Computed values

* trigonal MoAlSi (0001) surface (space group P3$_{2}$12, No. 153), slab thickness = 4.4 Å: DFT (LDA) (remark: doubtful) workfunction 4.57 eV
* cubic Ni (001) surface (space group Fm$\bar{3}$m, No. 225), slab thickness = 10.6 Å: DFT-PBE workfunction 4.92 eV; vs measured: work function = 5.22 eV ((001) face)